Computed values

formula, space group, method, result
hexagonal LaPdAs, "P-6m2, no. 187", r2SCAN meta-GGA, ρλ along the worst axis 53.5 ×10⁻¹⁶ Ω m²
monoclinic Ni4AuN, "C2/c, no. 15", r2SCAN meta-GGA, ρλ along the worst axis 19.1 ×10⁻¹⁶ Ω m²
monoclinic CrTi2S4, "C2/m, no. 12", r2SCAN meta-GGA, ρλ along the worst axis 78.9 ×10⁻¹⁶ Ω m²
orthorhombic LuCoIr2B2, "Cmmm, no. 65", r2SCAN meta-GGA, ρλ along the worst axis 38.1 ×10⁻¹⁶ Ω m²
V4Cr3, R-3m, r2SCAN meta-GGA, ρλ along the worst axis 9.59 ×10⁻¹⁶ Ω m²
orthorhombic Sc3Au11, "Immm, no. 71", r2SCAN meta-GGA, ρλ along the worst axis 18.3 ×10⁻¹⁶ Ω m²
orthorhombic La2PdGa3, "Fmmm, no. 69", r2SCAN meta-GGA, ρλ along the worst axis 31.3 ×10⁻¹⁶ Ω m²
monoclinic Zr2Co2Ge, "C2/c, no. 15", r2SCAN meta-GGA, ρλ along the worst axis 25.5 ×10⁻¹⁶ Ω m²
orthorhombic Rh2Al, "Pnma, no. 62", r2SCAN meta-GGA, ρλ along the worst axis 23.7 ×10⁻¹⁶ Ω m²
hexagonal Hf3Ti3Sn, "P63/m, no. 176", r2SCAN meta-GGA, ρλ along the worst axis 38.9 ×10⁻¹⁶ Ω m²; spin polarization of the current -1 %
HoPdTl, P-62m, r2SCAN meta-GGA, ρλ along the worst axis 30.8 ×10⁻¹⁶ Ω m²
orthorhombic ThCo2SiC, "Cmcm, no. 63", r2SCAN meta-GGA, ρλ along the worst axis 28.8 ×10⁻¹⁶ Ω m²
hexagonal ordered ScAs0.5P0.5, "P63/mmc, no. 194", r2SCAN meta-GGA, ρλ along the worst axis 68.7 ×10⁻¹⁶ Ω m²
orthorhombic ScAmSe3, "Cmcm, no. 63", r2SCAN meta-GGA, ρλ along the worst axis 78.6 ×10⁻¹⁶ Ω m²; spin polarization of the current 85 %
tetragonal Ba2Pd4Ga3Ge, "P-4m2, no. 115", r2SCAN meta-GGA, ρλ along the worst axis 44.8 ×10⁻¹⁶ Ω m²
orthorhombic BaPdSnBi, "Cmcm, no. 63", r²SCAN+rVV10, ρλ along the worst axis 40.6 ×10⁻¹⁶ Ω m²
hexagonal YbCu5, -, r2SCAN meta-GGA, ρλ along the worst axis 11.9 ×10⁻¹⁶ Ω m²
Cu2AlSeS2, Cc, r2SCAN meta-GGA, ρλ along the worst axis 32.8 ×10⁻¹⁶ Ω m²
tetragonal AgAu2SnTe4, "I-42m, no. 121", r²SCAN+rVV10, ρλ along the worst axis 31.5 ×10⁻¹⁶ Ω m²
La2Pd4AgP3, P-4m2, r2SCAN meta-GGA, ρλ along the worst axis 35.7 ×10⁻¹⁶ Ω m²
rhombohedral ordered Sr0.25Ca0.75Pd2, "R3m, no. 160", r2SCAN meta-GGA, ρλ along the worst axis 20.2 ×10⁻¹⁶ Ω m²
hexagonal ordered Hf2In0.5Al0.5N, "P-6m2, no. 187", r2SCAN meta-GGA, ρλ along the worst axis 31.7 ×10⁻¹⁶ Ω m²
orthorhombic La3Ru8B6, "Fmmm, no. 69", r2SCAN meta-GGA, ρλ along the worst axis 20.1 ×10⁻¹⁶ Ω m²
orthorhombic TaW3Mo4, "Immm, no. 71", r2SCAN meta-GGA, ρλ along the worst axis 10.3 ×10⁻¹⁶ Ω m²
trigonal HfNb2C3, "P-3m1, no. 164", r2SCAN meta-GGA, ρλ along the worst axis 14.6 ×10⁻¹⁶ Ω m²
orthorhombic Ti2Co2In, "Cmmm, no. 65", r2SCAN meta-GGA, ρλ along the worst axis 48.0 ×10⁻¹⁶ Ω m²
orthorhombic MnCo5Ga6, "Immm, no. 71", r2SCAN meta-GGA, ρλ along the worst axis 60.3 ×10⁻¹⁶ Ω m²
monoclinic NH4ReCl6, "C2/c, no. 15", r²SCAN+rVV10, ρλ along the worst axis 270 ×10⁻¹⁶ Ω m²; spin polarization of the current 100 %
tetragonal V2RuB2, "P4/mbm, no. 127", r2SCAN meta-GGA, ρλ along the worst axis 10.7 ×10⁻¹⁶ Ω m²; spin polarization of the current -23 %
Ca3Au2, P4/mbm, r2SCAN meta-GGA, ρλ along the worst axis 21.1 ×10⁻¹⁶ Ω m²
orthorhombic Ba2InSi, "Amm2, no. 38", r2SCAN meta-GGA, ρλ along the worst axis 142 ×10⁻¹⁶ Ω m²
orthorhombic Nb6Mo5Fe, "Immm, no. 71", r2SCAN meta-GGA, ρλ along the worst axis 15.7 ×10⁻¹⁶ Ω m²